Compound & Symmetry & Functional & Result \\
\hline
IrRuLaB₂ & I4̄m2 & DFT (r2SCAN) & Drude plasma energy ħΩ_p 2.90 eV; RMS Fermi velocity 5.00 ×10⁵ m/s; product of resistivity and mean free path 31.0 ×10⁻¹⁶ Ω m²; lowest plasma frequency ω_p 2.70 eV; ω_p,max 3.00 eV; electrical resistivity times electron mean free path (ρ·λ) for transport along the best axis 29.4 ×10⁻¹⁶ Ω m² \\
Ba2CaWN4 & Pmmn & DFT (r2SCAN) & energy spacing of the two uppermost valence bands 0.22 eV \\